Simulation summary

amorphous mixed oxide of indium, gallium and zinc in the atomic proportions 4:2:3, Zn atom (bonded to 4 O; to 5 O without the defect; 2.35 Å from the defect) at an O vacancy holding one H (charge +1; as H on metal; the missing O was bonded to 1 In, 1 Ga and 1 Zn; nearest metals Ga at 1.9 Å, Zn at 2.3 Å, In at 2.6 Å, Zn at 3.0 Å and In at 3.5 Å)
functional: DFT (r2SCAN)
remark: such values missed their lab check; a learned potential made the glass
electric quadrupole interaction constant C_Q(⁶⁷Zn): 49.1 MHz
electric-field-gradient (EFG) asymmetry η: 0.09

adsorbate-free Ir (111) facet, O atom (in CO; bonded to C; one of 2 alike) of reacted CoCp(CO)2 (split into C5H5Co (on Ir) and 2 × CO (on Ir)), adsorbate coverage of 0.98 per nm²
functional: r²SCAN ΔSCF on r²SCAN+rVV10 geometries
remark: not checked against measurements; other products may be lower
core-level O 1s binding-energy shift (relative to O bonded to C in gaseous CoCp(CO)2, after adding the adsorbate-free surface's work function): -1.23 eV
initial-state part of the O 1s shift (relative to O bonded to C in gaseous CoCp(CO)2, after adding the adsorbate-free surface's work function): 1.10 eV
final-state (screening) part of the O 1s shift (relative to O bonded to C in gaseous CoCp(CO)2, after adding the adsorbate-free surface's work function): -2.33 eV

single manganese solute atom on a substitutional site 4.2 Å below the (0001) surface of ruthenium
functional: RPBE on rescaled rev-vdW-DF2 geometries
remark: the same calculation in rev-vdW-DF2 missed its lab check on pure metals
substitutional formation energy referenced to a free Mn atom and solid Ru: -3.19 eV

bare Ru(0001) versus methylated amorphous SiO2 (a model of SiOCH), with 2.8 Si-CH3 and 1.4 OH per nm², initial uptake of tricarbonyl(1,3-cyclohexadiene)ruthenium after the inhibitor aniline (100 Pa; a layer with a one-molecule gap in each cell wherever it stays), precursor partial pressure 10 Pa
functional: transition-state theory on rev-vdW-DF2//r²SCAN+rVV10 (no better than guessing on published processes)
remark: this method missed its lab check on sticking probabilities; first steps on ideal surfaces, not a film's selectivity; one patch of a glass that a learned potential made; the limits are for a further step that takes 1 s or no time; the slab may have a lower form; this approach missed its lab check on selectivity; uptake on Ru(0001) may be too high; uptake on SiOCH is rough
lower bound on log10 of the ratio of uptake rates, Ru(0001) to SiOCH, at 150 °C: 15.1
lower bound on log10 of the ratio of uptake rates, Ru(0001) to SiOCH, at 250 °C: 13.5
lower bound on log10 of the ratio of uptake rates, Ru(0001) to SiOCH, at 350 °C: 12.4
upper limit of log10 of the uptake rate on Ru(0001) over that on SiOCH at 150 °C: 17.6
upper limit of log10 of the uptake rate on Ru(0001) over that on SiOCH at 250 °C: 15.3
upper limit of log10 of the uptake rate on Ru(0001) over that on SiOCH at 350 °C: 13.7

silicon (Fd-3m), biaxial tension, εxx = εyy, σzz = 0, z ⊥ (111)
functional: DFT (r2SCAN)
E_strain at 24% biaxial strain: 942.1 meV per atom

amorphous InGaZnO4 cooled from the melt at 3 K/ps, Ga atom (bonded to 4 O at 1.79 to 1.88 Å), defect-free, melt-quenched sample 8
functional: DFT (r2SCAN)
remark: such values missed their lab check; a learned potential made the glass; the sign means little, as η is near 1
C_Q(⁷¹Ga): 23.6 MHz
electric-field-gradient (EFG) asymmetry η: 0.99

the gas-phase reaction CH3CH(CH3)NH2 → CH3CHCH2 + NH3
functional: transition-state theory on PBE0-D3(BJ) with Lindemann falloff
remark: the same calculation in ωB97M-V missed its lab check on main-group rates
log10 of the rate constant in s⁻¹ at 300 °C in 100 Pa of N2: -11.9

amorphous Ga-Zn oxide (Ga:Zn = 1:1), O atom (bonded to 2 Ga and 1 Zn; 2.99 Å from the defect) at an O vacancy (charge 0; the missing O was bonded to 2 Ga and 1 Zn; nearest metals Zn at 1.6 Å, Ga at 1.6 Å, Ga at 2.7 Å, Zn at 3.7 Å and Ga at 3.7 Å)
functional: DFT (r2SCAN)
remark: not checked against measurements; a learned potential made the glass; with the core hole its sign may differ
initial-state chemical shift of the O 1s binding energy from its mean in the defect-free film: 0.06 eV
initial-state O 1s core-level binding energy shift relative to the same atom in the defect-free structure: -0.33 eV

aqueous conversion of [Cu(H2O)6]²⁺ (octahedral, doublet) to [Cu(H2O)4]²⁺ (square planar, doublet), atom balance closed with H2O(liq)
functional: PBE0-D3(BJ)/SMD//B3LYP-D4 with no outer waters
remark: not checked against measurements
standard-state Gibbs free energy change (25 °C): 29.0 kJ mol⁻¹

Si-O bond rupture in the SiGe-oxide model cluster Si(OH)3-OGe(OH)3 by the F⁻ anion in aqueous media, explicit solvation by 3 further H2O, 1 mol dm⁻³ etchant, by an associative mechanism
functional: ωB97M-V/SMD//B3LYP-D4
remark: this method missed its lab check
electronic energy ΔE of the prereaction complex referenced to the free reactants: -88.7 kJ mol⁻¹
electronic energy of the Si–F bond-forming first transition state with respect to the separated reactants: -54.9 kJ mol⁻¹
E_elec rel. to isolated reactants (INT, adduct): -83.9 kJ mol⁻¹
ΔE_elec of the Si–O bond-breaking transition state TS2 vs. separated reactants: -37.0 kJ mol⁻¹
electronic energy of the product complex relative to the isolated reactants: -64.1 kJ mol⁻¹

amorphous Al2O3 with 7.2 OH per nm², acetylacetone (enol) adsorbed, 1.11 nm² cell
functional: r²SCAN+rVV10
remark: not checked against measurements; one patch of a glass that a learned potential made; the slab has a lower form
molecular adsorption energy, E(surface + molecule) − E(surface) − E(molecule): -1.44 eV

reaction MoCl5(g) + e⁻ → MoCl4(g) + Cl⁻(g)
functional: PBE0-D3(BJ)//ωB97X-D3(BJ)
remark: not checked against measurements
reaction threshold energy from thermochemistry at 0 K: -1.67 eV

amorphous mixed oxide of indium, gallium and zinc in the atomic proportions 2:1:3, O atom (bonded to 2 In and 1 Ga; 3.19 Å from the defect) at interstitial H (charge +1; as a hydroxyl; nearest metals Zn at 2.3 Å, Zn at 2.4 Å, Ga at 2.5 Å, In at 2.9 Å and In at 2.9 Å)
functional: HSE06 on r²SCAN geometries
remark: such values missed their lab check; a learned potential made the glass
C_Q (e²qQ/h) of ¹⁷O: 4.36 MHz

amorphous Si3N4 surface with 4.3 NH2 nm⁻² and 4.3 NH nm⁻², H2O adsorbed on a full inhibitor layer of acetic acid (bound by AcOH + NH2* → C2H3O2* + NH3; 4.3 per nm²), 1.16 nm² periodic slab, gas held at 10 Pa
functional: transition-state theory on optB88-vdW//r²SCAN+rVV10
remark: r2SCAN+rVV10 missed its lab check on layers' densities and losses; one patch of a glass that a learned potential made; the slab has a lower form
log10(equilibrium coverage) of the molecularly adsorbed species at 250 °C, as a fraction of sites and with reactions neglected: -6.2

ScGe2 (Cmcm)
functional: r²SCAN + Boltzmann transport
remark: this method missed its lab check
λa at 295 K, electron mean free path from (ρλ)_a/ρph,a: 6.72 nm
λb at 295 K, electron mean free path from (ρλ)_b/ρph,b: 6.11 nm
electron mean free path λ along c at 295 K, from the ρλ product and the phonon-limited resistivity: 7.16 nm
electron mean free path along [100], weighted by contribution to the current, at 295 K: 7.18 nm
λe along b (current-weighted, T = 295 K): 6.67 nm
c-axis electron mean free path at 295 K (current-weighted average): 7.50 nm

amorphous mixed oxide of indium, gallium and zinc in the atomic proportions 3:1:2, O atom (bonded to 1 In, 1 Ga and 2 Zn; 3.84 Å from the defect) at an O vacancy holding two H (charge +2; as one H on metal and a hydroxyl; the missing O was bonded to 4 In; nearest metals In at 2.0 Å, In at 2.2 Å, In at 2.3 Å, In at 2.5 Å and Ga at 3.5 Å)
functional: DFT (r2SCAN)
remark: not checked against measurements; a learned potential made the glass; includes a lasting rearrangement of the glass; without the cell's charged background, about 0.2 eV higher per unit of positive charge; with the core hole its sign may differ
initial-state chemical shift of the O 1s binding energy from its mean in the defect-free film: -0.12 eV
initial-state O 1s core-level binding energy shift relative to the same atom in the defect-free structure: 0.04 eV